[PET-OMat-S (machine-learned potential)] NiCuAl (space group I4mm, No. 107): elastic constant C44 = 103.3 GPa, Hill-averaged Poisson ratio = 0.377
[MACE-MPA-0 (machine-learned potential)] ScInO3 (space group R32): elastic constant C44 = 68.10 GPa, Hill-averaged Poisson ratio = 0.313, polycrystalline P-wave velocity = 6.789 km s⁻¹, transverse elastic wave velocity in the polycrystal = 3.544 km s⁻¹, ΘD (elastic) = 506.7 K